Simulation summary

r²SCAN run on AuPd₆Sc (No. 123) finished: density of states at the Fermi energy = 0.86 per eV per atom
r²SCAN run on CeCuPb (P63/mmc) finished: density of states at the Fermi energy = 0.13 per eV per atom
r²SCAN run on Ga₄Co₅Ge (No. 123) finished: density of states at the Fermi energy = 0.34 per eV per atom
r²SCAN run on ZnRuNi₂ (No. 123) finished: density of states at the Fermi energy = 0.68 per eV per atom
r2SCAN+rVV10 run on OsCl₄F₂ (No. 2) finished: density of states at the Fermi energy = 0.35 per eV per atom
r²SCAN run on Ba2CuSi (Amm2) finished: density of states at the Fermi energy = 0.65 per eV per atom
r²SCAN run on MoTi₂ (No. 62) finished: density of states at the Fermi energy = 1.13 per eV per atom
r²SCAN run on PtPd₂Ti₃ (No. 123) finished: density of states at the Fermi energy = 0.73 per eV per atom
r²SCAN run on PtSc₂ (No. 62) finished: density of states at the Fermi energy = 0.96 per eV per atom
r²SCAN run on RuYSi₂ (No. 11) finished: density of states at the Fermi energy = 0.37 per eV per atom
r²SCAN run on ZnAuCa (No. 62) finished: density of states at the Fermi energy = 0.52 per eV per atom
r²SCAN run on Zn₄Au₃CuLa₂ (No. 115) finished: density of states at the Fermi energy = 0.74 per eV per atom